DFT results

[DFT-r2SCAN] TaCo3 (R-3m): real part ε1 of the complex permittivity for 633 nm light = 18, imaginary permittivity ε″ at 633 nm = 33
[r2SCAN shifted to the HSE06 gap] Zn(OH)F (Pnma): refractive index for 589 nm light polarised parallel to the a-axis = 1.63, index of refraction along b at a wavelength of 589 nm = 1.63, c-axis refractive index at 589 nm = 1.61
[DFT-r2SCAN] Mg3RuPd2Ga3 (#189): small-sphere absorption in water over the 400–700 nm range = 19 μm²/μm³, small-sphere absorption in water over the 700–1350 nm range = 4.5 μm²/μm³
[DFT-r2SCAN] NbRhIrPt (#47): mean atoms-in-molecules (AIM) basin volume for Nb = 11.5 Å^3, mean atoms-in-molecules (AIM) basin volume for Rh = 14.6 Å^3, mean atoms-in-molecules (AIM) basin volume for Ir = 16.8 Å^3, mean atoms-in-molecules (AIM) basin volume for Pt = 16.8 Å^3
[r2SCAN shifted to the HSE06 gap] LuTiO3Cl (#12): direct optical absorption onset E_onset at 1 μm⁻¹ = 4.87 eV, theoretical absorption edge offset above Eg = 0.05 eV, direct optical absorption onset E_onset at 10 μm⁻¹ = 5.33 eV, direct absorption coefficient at 589 nm = 0.00 per μm, photovoltaic efficiency limit of a 0.5 μm film from direct optical transitions = 0.0 %
[DFT-r2SCAN] Ni12Pt2Si7 (#174): unscreened plasma frequency = 4.17 eV, square root of the mean-square Fermi velocity = 4.46 ×10⁵ m/s, ρλ = 13.4 ×10⁻¹⁶ Ω m², smallest principal plasma frequency = 3.79 eV, Drude plasma energy (maximum over directions) = 4.84 eV, ρ × λ (best axis) = 8.62 ×10⁻¹⁶ Ω m²
[DFT-r2SCAN] CrNi4Cu (#123): Cr 3d partial density of states at the Fermi level per eV per Cr atom = 0.59, Ni 3d partial density of states at the Fermi level per eV per Ni atom = 1.25, Cu 3d partial density of states at the Fermi level per eV per Cu atom = 0.29
[DFT-r2SCAN] Ba4In3 (R-3): shortest Ba–In bond length = 3.46 angstrom, nearest-neighbour spacing d(Ba–Ba) = 3.68 angstrom
[r2SCAN shifted to the HSE06 gap] RbMn(SeO4)2 (#2): direct optical absorption onset E_onset at 1 μm⁻¹ = 3.16 eV, theoretical absorption edge offset above Eg = 0.00 eV, direct optical absorption onset E_onset at 10 μm⁻¹ = 3.20 eV, direct absorption coefficient at 589 nm = 0.00 per μm, photovoltaic efficiency limit of a 0.5 μm film from direct optical transitions = 2.0 %
[DFT-r2SCAN] MnIr2Al4 (R-3m): relative change in magnetic moment per unit volumetric strain, (dM/M)/(dV/V) = 0.73, bulk modulus = 168 GPa
[DFT-r2SCAN] La2IrAgGa (#11): ΔHf = -0.6 eV atom⁻¹
[DFT-r2SCAN] Co5MnS8 (#216): elastic shear modulus = 56.5 GPa, modulus of elasticity in tension = 144 GPa, Poisson's coefficient ν = 0.27, D_calc = 4.63 g/cc, bulk modulus = 106 GPa, elastic anisotropy (universal index) = 0.08
[DFT-r2SCAN] Ni5Ir3 (#123): Js = 0.47 T, electron spin polarisation at εF = -59 %
[DFT-r2SCAN] VPd11 (#65): incompressibility = 183 GPa
[DFT-r2SCAN] La4AgZn3 (P4/mmm): Zn 3d PDOS per atom integrated over occupied states = 9.9, Zn 3d-band center vs. EF (occupied states) = -7.15 eV
[DFT-r2SCAN] Ba2Pt4AuIn3 (#115): theoretical VBM–CBM gap = 0.0 eV